BiInF$_4$ in I4$_1$/amd; r2SCAN meta-GGA; density 6.43 g cm⁻³